Task: estimate the r²SCAN result for Ni<sub>3</sub>CuAuAg<sub>3</sub>Sn<sub>4</sub> (P2/m).
Answer: density of states within about 0.4 eV of the Fermi level 0.369 states/eV per atom

Task: estimate the GGA-PBE result for neutral interstitial Cu in Zn<sub>3</sub>SSe<sub>2</sub> (P3m1) (24-atom cell).
Answer: largest shift of a host atom 0.189 Å

Task: estimate the LDA result for ordered Hf<sub>0.5</sub>Zr<sub>0.5</sub> (P-3m1).
Answer: density of states within about 0.4 eV of the Fermi level 0.986 states/eV per atom

Task: estimate the GGA-PBE result for neutral Nb on the Ta site in Ta<sub>2</sub>NbC<sub>3</sub> (P-3m1) (24-atom cell).
Answer: density of states within about 0.4 eV of the Fermi level 0.319 states/eV per atom

Experiment gives TiO2 (phase not stated) an electron affinity of 4.1 eV (from conduction band minimum versus vacuum).
Q: What does HSE give for the (010) surface of TiO2 (Pnma) (3.7 Å film)?
A: The electron affinity is 3.72 eV.

Q: What does GGA-PBEsol give for the (010) surface of PbZnS2 (Cm) (3.8 Å film) (remark: doubtful: the cells may differ in a second way, such as a distortion that only some of them made, so their differences needn't come from the stated change)?
A: The surface energy is 0.11 J/m².

Q: What does SevenNet-0 (machine-learned potential) give for the (100) facet of KLaHf<sub>2</sub>O<sub>6</sub> (Imm2) (11.7 Å film)?
A: The surface energy is 0.97 J/m².

Task: estimate the GGA-PBEsol result for substitutional Bi on the Re site in a sheet of TiReS<sub>4</sub> (under -0.75% of biaxial strain in its plane, 25% Bi) (remark: doubtful: the average over energy may be far from the value at the Fermi level itself, and can even change the other way).
Answer: density of states within about 0.4 eV of the Fermi level 0.360 states/eV per atom

Task: estimate the HSE06@PBE result for the (100) surface of RbNaLi2O2 (Pmn21) (3.4 Å film).
Answer: ionization energy 4.07 eV

Task: estimate the revPBE result for the (100) facet of TiWO<sub>5</sub> (Pmn2<sub>1</sub>) (7.6 Å film).
Answer: electron affinity 4.43 eV

Task: estimate the r2SCAN+D3(BJ) result for a sheet of MgSn3O4 (I4mm) (1 layer).
Answer: mean distance to the nearest neighbour 2.066 Å, height between the outermost atoms 2.286 Å and lattice constant a 5.387 Å

Task: estimate the PET-OMat-S (machine-learned potential) result for SrPdPt (Imma).
Answer: transverse speed of sound in a polycrystal 1.928 km/s and elastic Debye temperature 234.5 K

Q: What does r²SCAN give for the (100) facet of MgAg<sub>3</sub> (I4/mmm) (10.2 Å film) (remark: doubtful: it includes the strain energy of another functional's geometry)?
A: The surface energy is 1.05 J/m².

Q: What does GGA-PBE give for a (0001) slab of Pt<sub>2</sub>Rh (about 14 Å thick ({111} on the underlying cubic axes), with Ni for the outermost Pt) (remark: doubtful)?
A: The density of states within about 0.2 eV of the Fermi level is 1.944 states/eV per atom and the largest spin moment on one atom is 0.872 μB.

Q: What does r²SCAN give for Al substituting for Pb in PbMgSeTe (R3m) (1 in 7)?
A: The lattice constant a is 4.236 Å, the lattice constant c is 21.07 Å, the mean distance from the doped site to its 6 nearest neighbours is 2.967 Å and the change in volume per atom is -1.705 %.

Task: estimate the GGA-PBE result for the (0001) surface of LiIn2 (P-3m1) (7.2 Å film).
Answer: density of states within about 0.2 eV of the Fermi level 0.417 states/eV per atom